Crystal & Space group & Case & Functional & Result \\
\hline
Hf$_{12}$Ti$_{35}$P & Amm2 & - & r2SCAN meta-GGA & formation enthalpy 0.0 eV per atom \\
BeGaAsTe & R3m & - & G0W0@r2SCAN (with r2SCAN's spin-orbit coupling added) & theoretical minimum direct band gap (G0W0+SOC) 1.79 eV; lowest direct bandgap relative to the fundamental bandgap (one-shot GW with spin-orbit interaction) 0.00 eV \\
Ca$_{4}$LaCu$_{4}$O$_{8}$Cl$_{2}$ & I4/mmm & - & r2SCAN+rVV10 & shear modulus G 55 GPa; Young's modulus (Y) 139 GPa \\
Tc5CoGe2 & Amm2 & (001) surface, slab: large & r2SCAN meta-GGA & ΔE_N* (r2SCAN) -1.45 eV; ΔE_O* (r2SCAN) -0.98 eV; r2SCAN-calculated ΔΔE_ads(N − O) -0.47 eV \\